crystal & symmetry & functional & mean electronic relative permittivity & long-wavelength refractive index (mean over directions) \\
\hline
ZnAlInSe4 & I-4 & DFT (PBE) & 7.118 & 2.668 \\